Simulation summary

ordered AlAs₀.₅P₀.₅ [P-4m2] by GFN1-xTB (tight binding) -> highest phonon frequency at q = 0 for the cell used in the calculation 388.8 cm^-1, AlP–AlAs mixing energy (F-43m endmembers as reference) -28.20 meV/atom
BaPbSn2O6 [I-42m], (100) surface, 11.7 Å film by DFT (PBEsol) (remark: doubtful: it includes the strain energy of another functional's geometry) -> surface energy 1.16 J m⁻²
ordered W₀.₂₅Mo₀.₇₅S₁.₅Se₀.₅ [Cm], neutral sulfur vacancy (V_S) (site 3 of 6), 24-atom simulation cell by PBE+D3(BJ) -> mean outward NN displacement Δr around the defect -0.026 Å, largest host-atom relaxation distance 0.035 Å
Sr₄NbSnTi₂O₁₂ [I4/mmm] by DFT (PBE) -> formation energy per atom -2.79 eV/atom
3R-MoS₂ [R3m], two-dimensional (2D) nanosheet, N = 2 layers by r2SCAN+D3(BJ) -> hole conductivity effective mass (directional harmonic mean) 1.025 m0
TiSi(010) surface [Cmmm], 12.3 Å thick film by WC -> DOS within ~0.2 eV of EF 0.682 states/eV per atom
CsAgF₃ [I4/mcm], neutral cesium vacancy (V_Cs), vs. pure elements, 30 atoms/cell by r2SCAN meta-GGA -> formation energy E_f 5.48 eV
Hf₂ZrS₆ [P-31m] by PBE+D3(BJ) -> formation energy per atom -1.68 eV/atom
Ga3AlAsP2Sb [Pmm2] by PET-OMat-S (machine-learned potential) -> volume 23.6 Å^3/atom
Ge5SiN8 [I-4] by DFT (PBEsol) -> lattice parameter a 6.798 Å, lattice parameter c 6.741 Å
Co₂Pd, (001)-oriented film, slab thickness ca. 12 Å, Miller indices {110} in the underlying cubic lattice, Ni substitution at the outermost Co positions by DFT (PBEsol) -> DOS within ~0.2 eV of EF 1.401 states/eV per atom, electron spin polarization in an energy window around EF -76.63 %, maximum site-projected spin moment 1.774 μB
zinc blende AlP(110) surface [F-43m], 5.8 Å thick film by r2SCAN meta-GGA -> valence band maximum below the vacuum level 5.79 eV
ordered Mg₀.₂₅Cd₀.₂₅Zn₀.₂₅Hg₀.₂₅Te [Aem2] by r2SCAN meta-GGA -> volume 33.1 Å^3/atom
ordered ZnSi₀.₇₅Ge₀.₂₅N₂ [P1], carbon-on-nitrogen substitution (C_N) (site 6 of 8), 1-in-16 replacement by r2SCAN meta-GGA -> total spin magnetic moment of the cell 0.997 μB, maximum site-projected spin moment 0.322 μB
Cd2SeTe [P3m1], (11-20) surface, 4.5 Å film by optB88-vdW -> electron affinity 3.70 eV
ordered Ge₀.₁₂₅Si₀.₈₇₅ [R3], arsenic-on-germanium substitution (As_Ge), 1-in-4 replacement by SevenNet-l3i5 (machine-learned potential) -> substitution energy E_sub -0.07 eV
Ga₂AlNP₂ [Cm] by PET-MAD-S 1.6 (machine-learned potential) -> Hill shear modulus 64.15 GPa, Hill-averaged Young's modulus 158.8 GPa, Poisson's ratio from the Hill-averaged bulk and shear moduli 0.238, Vickers hardness predicted by an empirical model 9.687 GPa, aggregate compressional wave velocity VP 6.839 km/s, transverse elastic wave velocity in the polycrystal 4.010 km/s
Pt₃Al₇ [Im-3m], germanium-on-aluminum substitution (Ge_Al) (4-fold site), with 3.57% germanium by DFT-LDA -> DOS within ~0.4 eV of EF 0.243 states/eV per atom
Fe₂GaAs [P2₁] by DFT-LDA -> DOS within ~0.2 eV of EF 1.115 states/eV per atom
ScCuS₂(11-20) surface [P3m1], 5.6 Å thick film by r2SCAN meta-GGA -> electron affinity 3.92 eV
Mn₃TiNb₂P₆ [P-31m] by SevenNet-0 (machine-learned potential) -> volume 14.8 Å^3/atom
TaSiC₂ [R3m] by DFT (PBEsol) -> frequency of the lowest Γ-point optical mode (negative values denote imaginary frequencies) 137.7 cm^-1
Zn₂AsBr(11-20) surface [R3m], 8.1 Å thick film by r2SCAN+rVV10 -> theoretical band-gap energy 1.63 eV
Ge₃Br₂I₄ [P-3m1], neutral iodine vacancy (V_I) (site 1 of 2), 36-atom simulation cell by rev-vdW-DF2 -> mean outward NN displacement Δr around the defect -0.192 Å, largest host-atom relaxation distance 0.255 Å
ordered Al₀.₆₂₅In₀.₃₇₅P₀.₃₇₅As₀.₂₅Sb₀.₃₇₅ [Pm] by r2SCAN meta-GGA -> mass per unit volume 4.317 g cm⁻³, mean NN distance 2.489 Å, lattice parameter a 7.258 Å, length of lattice vector b 8.359 Å, lattice parameter c 7.297 Å, lattice angle β of the conventional cell 109.1 °
ordered Sc₀.₅In₀.₂₅Al₀.₂₅N [C2/m], strontium-on-scandium substitution (Sr_Sc), 1-in-8 replacement by DFT (PBE) -> theoretical largest Eg near the Fermi energy 1.703 eV, theoretical energy gap between occupied and unoccupied states 0.000 eV
ordered Rb₀.₂₅K₀.₇₅Bi₂ [P-4m2] by DFT (PBEsol) -> KBi₂–RbBi₂ mixing energy (Fd-3m endmembers as reference) 0.724 meV/atom
Al4C2Si, (11-20) film, about 7 Å thick (on the ordered crystal's own axes) by PBE+D3(BJ) -> theoretical minimum direct band gap 0.565 eV
L21 Co₂NiGe(110) surface, 7.9 Å thick film by DFT (PBEsol) -> theoretical band-gap energy 0.00 eV
ZnO [F-43m] by AM05 -> theoretical band-gap energy 0.63 eV; vs measured: band gap 3.27 eV (zinc blende)
Li3Bi [P63/mmc], neutral Bi vacancy, 24-atom cell, Li-rich by SevenNet-0+D3(BJ) (machine-learned potential) -> formation energy E_f 0.37 eV
KZnP [P63/mmc], neutral K vacancy, under -1% of biaxial strain in the (0001) plane, 24-atom cell, from the pure elements by r2SCAN meta-GGA (remark: doubtful: it includes the strain energy of another functional's geometry) -> formation energy E_f 2.06 eV